With r2SCAN meta-GGA, we obtain for an aluminum substitutional next to fluorine at an interstitial site in Ge (0 charge state, lattice parameters fixed at experimental values) a QTAIM charge of a single Ge atom 4.3 Å away from the defect centre of 0.01 e and a mean Bader charge on 4 Ge atoms at 4.4 Å from the defect centre of 0.00 e.